First-principles data

crystal, space group, theory, volume [Å³ per atom]
Ca3Fe3SbSi2O14, "P321, No. 150", r²SCAN+U+rVV10, 12